HSE06 predicts that cubic RaO in No. 225 has a calculated minimum direct band gap of 3.12 eV, a calculated electronic band gap E_g with SOC included of 2.97 eV and a calculated lowest direct energy gap with spin–orbit effects of 2.97 eV.

HSE06 gives PdGaCrO6 in P42nm a calculated minimum direct band gap of 0.95 eV.

r2SCAN+rVV10 predicts that tetragonal Cs2NbCl4F2 in No. 139 has a calculated minimum direct band gap of 1.29 eV.

HSE06 predicts that Ba3CaRu2O9 in P-3m1 has a calculated minimum direct band gap of 2.63 eV.

r2SCAN+rVV10 gives Fr2AgNbS4 in Fddd a calculated minimum direct band gap of 2.58 eV, a calculated electronic band gap E_g with SOC included of 2.44 eV and a calculated lowest direct energy gap with spin–orbit effects of 2.57 eV.

r2SCAN+rVV10 gives C22H32N12O10Zn in P-1 a calculated minimum direct band gap of 3.05 eV.

HSE06 gives monoclinic Bi2FeGaO6 in No. 14 a calculated minimum direct band gap of 3.03 eV and a calculated electronic band gap E_g with SOC included of 2.81 eV.

HSE06 predicts that triclinic AmS2O9 in No. 2 has a calculated minimum direct band gap of 2.77 eV.

HSE06 gives Ni2ScSbO6 in R3 a calculated minimum direct band gap of 4.50 eV and a calculated electronic band gap E_g with SOC included of 4.45 eV.

HSE06 predicts that tetragonal Sr2NF in No. 141 has a calculated minimum direct band gap of 2.10 eV and a calculated electronic band gap E_g with SOC included of 2.00 eV.

HSE06 predicts that rhombohedral CoHfF6 in No. 148 has a calculated minimum direct band gap of 5.26 eV and a calculated electronic band gap E_g with SOC included of 5.21 eV.

HSE06 gives monoclinic RaBeSiO4 in No. 8 a calculated minimum direct band gap of 5.79 eV, a calculated electronic band gap E_g with SOC included of 5.78 eV and a calculated lowest direct energy gap with spin–orbit effects of 5.78 eV.

HSE06 gives monoclinic ZnCrO4 in No. 12 a calculated minimum direct band gap of 3.59 eV and a calculated electronic band gap E_g with SOC included of 3.59 eV.

r2SCAN predicts that tetragonal MgGa2SiAs4 in No. 121 has a calculated minimum direct band gap of 1.19 eV.

HSE06 gives KAuS5 in Ibam a calculated minimum direct band gap of 2.72 eV, a calculated electronic band gap E_g with SOC included of 2.56 eV and a calculated lowest direct energy gap with spin–orbit effects of 2.66 eV.

HSE06 gives tetragonal LiPdInF6 in No. 102 a calculated minimum direct band gap of 4.21 eV.